Simulation summary

At the HSE06-D3(BJ)//r2SCAN+rVV10 level, the reaction O-Sn(iPr)(NMe2)2* + NH3 → O-Sn(iPr)(NH2)(NMe2)* + HNMe2 (co-reactant's ligand exchange; following O-H* + Sn(iPr)(NMe2)3 → O-Sn(iPr)(NMe2)2* + HNMe2; the grafted Sn is bonded to one O of the surface) on (101)-oriented alpha-cristobalite SiO2 with a silanol number of 4.9 OH/nm2 (all single silanols) (1.63 nm² cell) shows a theoretical band gap of the thin slab before the reaction step (surface states included) of 5.02 eV, an E_HOMO − E_vac of the slab before the reaction step of -6.10 eV, an E_LUMO of the slab vs. vacuum (before the step) of -1.08 eV, a theoretical final-state band gap Eg of the thin slab (with surface states, without any gas-phase product) of 4.53 eV, a vacuum-aligned highest occupied eigenvalue of the slab in the final state without any gas-phase product of -5.60 eV and a lowest unoccupied orbital energy of the slab on the vacuum scale after the step, once any gaseous product has left of -1.07 eV. At the HSE06-D3(BJ)//r2SCAN+rVV10 level, the etch step (*Si)(*SiH)2SiF + H2O2(g) → (*Si)(*SiH)SiF(OH) + *SiH(OH) (H2O2 breaking the Si-Si chain bond) on H-terminated Si(110) (one H per surface Si atom) (1.25 nm² cell) (remark: its k-points omit Γ, so the gap may be too wide) shows a theoretical initial thin-slab band gap including surface states of 2.51 eV, an E_HOMO − E_vac of the slab before reaction of -5.69 eV, an energy of the lowest unoccupied state of the initial slab, referenced to vacuum of -3.18 eV, a theoretical electronic gap of the thin product slab (surface states included, no gas-phase products present) of 2.49 eV, a vacuum-aligned highest occupied level of the product slab, free of gaseous products of -5.48 eV and a bottom of the slab's unoccupied states relative to vacuum at the end of the step, with any evolved gas removed of -2.99 eV. According to HSE06-D3(BJ)//r2SCAN+rVV10, the etch step (*Ge)GeF3 + *Ge-F → *Ge + *Ge + GeF4(g) (GeF4 leaving, with a neighbour's F; once the site has reacted with 2 F2) on F-terminated Ge(110) (one F per surface Ge atom) (1.36 nm² cell) (remark: its k-points omit Γ, so the gap may be too wide) has a theoretical initial thin-slab band gap including surface states of 2.37 eV, an E_HOMO − E_vac of the slab before reaction of -7.99 eV, an energy of the lowest unoccupied state of the initial slab, referenced to vacuum of -5.62 eV and a theoretical thin-slab band gap including surface states at the transition state of 1.72 eV. At the HSE06-D3(BJ)//r2SCAN+rVV10 level, the reaction O-H* + Zr(MeCp)2Me(OMe) → O-Zr(MeCp)2(OMe)* + CH4 (first ligand exchange) on hydroxylated α-Al2O3(0001) (15.3 bridging OH nm⁻²) (1.37 nm² cell) shows a theoretical band gap of the thin slab before the reaction step (surface states included) of 5.60 eV, an E_HOMO − E_vac of the slab before the reaction step of -6.36 eV, an E_LUMO of the slab vs. vacuum (before the step) of -0.76 eV, a theoretical final-state band gap Eg of the thin slab (with surface states, without any gas-phase product) of 4.05 eV, a vacuum-aligned highest occupied eigenvalue of the slab in the final state without any gas-phase product of -5.33 eV and a lowest unoccupied orbital energy of the slab on the vacuum scale after the step, once any gaseous product has left of -1.28 eV. At the HSE06-D3(BJ)//r2SCAN+rVV10 level, the reaction N-GaEt2* + N2H4 → N-GaEt(NHNH2)* + C2H6 (co-reactant's ligand exchange; following N-H* + GaEt3 → N-GaEt2* + C2H6; the grafted Ga is bonded to one N and one NH2 of the surface) on (0001) face of β-Si3N4 bearing 6.0 NH2 and 6.0 NH per 100 Å² (1.50 nm² cell) shows a theoretical band gap of the thin slab before the reaction step (surface states included) of 4.34 eV, an E_HOMO − E_vac of the slab before the reaction step of -5.21 eV, an E_LUMO of the slab vs. vacuum (before the step) of -0.86 eV, a theoretical final-state band gap Eg of the thin slab (with surface states, without any gas-phase product) of 4.12 eV, a vacuum-aligned highest occupied eigenvalue of the slab in the final state without any gas-phase product of -4.96 eV and a lowest unoccupied orbital energy of the slab on the vacuum scale after the step, once any gaseous product has left of -0.84 eV.